Computed values

Compound, Symmetry, System, Method, Remark, Result, measured
FeMgO2, "R-3m, No. 166", "neutral Fe on the Mg site (Fe(Mg)), 28 atoms per supercell", PBE, -, mean outward shift of the defect site's first shell of neighbours 0.060 Å; largest shift of a host atom 0.185 Å, -
CHfN3Ti3, "R3m, No. 160", -, PET-OMat-S (machine-learned potential), -, bulk modulus 255 GPa, -
AlFeMo, "I4mm, No. 107", -, PBE, doubtful: it includes the strain energy of another functional's geometry, energy of formation -0.15 eV/atom, -
Ba3NbO9SrTa, "P3m1, No. 156", -, MACE-MPA-0+D3(BJ) (machine-learned potential), -, volume 15.8 Å³/atom, -
CNb2P MAX phase, -, "(11-20) facet, film thickness 8.2 Å", r²SCAN, -, density of states within about 0.2 eV of the Fermi level 0.592 states/eV per atom, -
GeBiSb3Se7, P3m1, "neutral Se vacancy (site 5 of 7), 36-atom cell", r2SCAN+rVV10, -, calculated widest gap near the Fermi level 0.526 eV; calculated gap between filled and empty levels 0.526 eV, -
Mg3Sc, Pm-3m, "(111) surface, 10.3 Å film", WC, -, density of states within about 0.2 eV of the Fermi level 0.962 states/eV per atom, -
Al2Ga4P3Sb3, "Cm, No. 8", -, SCAN, doubtful: it includes the strain energy of another functional's geometry, energy of formation -0.30 eV/atom, -
face-centered cubic ruthenium, -, "(111) facet, film thickness 8.8 Å", r²SCAN, -, work function 4.92 eV, "Ru (hexagonal close packed, P63/mmc): work function 4.71 eV"
FKNb4O5, "P4/mmm, No. 123", "B atom occupying an O lattice site (B(O)) (4-fold site), 10% B substitution", LDA, -, density of states within about 0.4 eV of the Fermi level 0.363 states/eV per atom, -
WTe2, Pmn21, "sheet, 3 layers", r2SCAN+rVV10, -, cleavage energy 0.35 J/m2, -
zinc-blende GeC, F-43m, -, SevenNet-0 (machine-learned potential), -, shear modulus (Hill average) 96.25 GPa; Young's modulus (Hill average) 242.1 GPa; energy of mixing from Ge and C in the Fd-3m structure 402.7 meV/atom; Poisson's ratio (Hill average) 0.257; longitudinal speed of sound in a polycrystal 7.144 km/s; transverse speed of sound in a polycrystal 4.084 km/s, -
H2SSn2, "C2/m, No. 12", "N atom occupying a S lattice site (N(S)), on 1 of 6 sublattice sites", rev-vdW-DF2, -, lattice constant a 8.731 Å; lattice constant b 7.674 Å; lattice constant c 5.429 Å; mean distance from the doped site to its 14 nearest neighbours 2.930 Å; change in volume per atom -3.736 %, -
C15 Rh2Y, -, -, PBEsol, -, lattice constant a 7.442 Å, a = 7.488 Å (C15 Cu2Mg type)
VFeSb, F-43m, -, PET-OMat-S (machine-learned potential), -, volume 16.2 Å³/atom, -
YNbO4 (yttrium niobate), "P21, No. 4", "(100) facet, film thickness 15.3 Å", PBEsol, -, mean distance to the nearest neighbour 1.995 Å; distance between the film's outermost nuclei 14.72 Å; shortest distance between two atoms 1.817 Å, -
BrPSi, "Ima2, No. 46", "S atom occupying a Br lattice site (S(Br)), on 1 of 10 sublattice sites", LDA, -, net spin moment of the cell 1 μB; largest spin moment on one atom 0.461 μB, -
CdTe (cadmium telluride), -, "(110) facet, film thickness 9.4 Å", PBE, -, electron affinity 3.92 eV, CdTe (F-43m): electron affinity 4.28 eV (p-type)
CdNiSn2, "P-3m1, No. 164", "(10-10) facet, film thickness 11.0 Å", PBEsol, -, density of states within about 0.2 eV of the Fermi level 0.450 states/eV per atom, -
SiC (silicon carbide), "P-6m2, No. 187", -, HSE06@PBE, -, calculated band gap 1.32 eV, "SiC (6H, P63mc): band gap 2.9 eV"
OsPZr, "P-62m, No. 189", "Ta atom occupying a Zr lattice site (Ta(Zr)), 11.1% Ta substitution", PBE, -, density of states within about 0.4 eV of the Fermi level 0.398 states/eV per atom, -
wurtzite AlN, P63mc, "(10-10) surface, 16.3 Å film", PBEsol, doubtful: it includes the strain energy of another functional's geometry, surface energy 2.29 J/m2, -
GeSb2SnTe5, "Cm, No. 8", "(010) facet, film thickness 9.2 Å", PBEsol, -, calculated band gap 0.00 eV, -
SrS (strontium sulfide), -, "(001)-oriented film, thickness ≈ 9 Å", r²SCAN, -, ionization energy 4.68 eV, -
zinc-blende mercury selenide, -, "neutral Hg on the Se site (Hg(Se)), 32-atom cell, Hg-rich growth conditions", LDA, doubtful: it includes the strain energy of another functional's geometry, defect formation energy 1.46 eV, -
wurtzite MgSe, P63mc, "(11-20) surface, 8.4 Å film", PBEsol, -, surface energy 0.47 J/m2, -
ScGe2SbTe5, P3m1, "neutral Te vacancy (next to 6 Ge), 36-atom cell", PBE, doubtful, calculated widest gap near the Fermi level 0.377 eV, -
Ge4SSe2Te, "Pm, No. 6", -, rev-vdW-DF2, -, shear modulus (Hill average) 18.30 GPa; Young's modulus (Hill average) 45.42 GPa; Poisson's ratio (Hill average) 0.241, -
AlAs3GaIn, -, "(100)-oriented film, film thickness ca. 8 Å, Miller indices {100} in the underlying tetragonal lattice, P substitution at the outermost As positions", HSE06@PBE, -, calculated band gap 1.73 eV, -
W (tungsten), -, "(111) facet, film thickness 6.4 Å", r²SCAN, -, work function 4.09 eV, "work function 4.47 eV (bcc, single crystal, (111) face, field emission retarding potential)"
spinel Cr2CuSe4, -, "neutral N interstitial (N(i)), 28 atoms per supercell", LDA, -, largest shift of a host atom 0.740 Å, -
BiCuOTe, "P4/nmm, No. 129", "Zn atom occupying a Cu lattice site (Zn(Cu)), on 1 of 8 sublattice sites", LDA+U, -, density of states within about 0.4 eV of the Fermi level 0.113 states/eV per atom, -